Mn₂Fe₇Co in P1
functional: BEEF-vdW
remark: doubtful: it includes the strain energy of another functional's geometry
excess enthalpy over a mechanical mixture of C2/m MnFe₄ and C2/m MnCo₄: -8.268 meV/atom